Crystal	Space group	Case	Functional	Work function [eV]	lab value
δ′-Ti2N	I41/amd	(001) surface, 11.0 Å film	optB86b-vdW	3.73	-
rock-salt TiC	Fm-3m	(110) surface, 19.9 Å film	DFT (PBEsol)	4.00	work function = 3.7 eV ((110) face)